Calculated properties

InGaZnO4 in a low-density amorphous state at 5.53 g/cm³, Zn atom (bonded to 5 O; 2.37 Å from the defect) at interstitial H (charge +1; as a hydroxyl; nearest metals Zn at 2.3 Å, Zn at 2.4 Å, In at 2.5 Å, Ga at 2.7 Å and Ga at 3.4 Å) by HSE06 on r²SCAN geometries (remark: such values missed their lab check; a learned potential made the glass) -> C_Q(⁶⁷Zn) 14.1 MHz